RPA gives antifluorite lithium telluride (on the r2SCAN structure) a cohesive energy of 2.91 eV per atom. In the lab, it shows a cohesive energy of 2.97 eV per atom (heats of formation).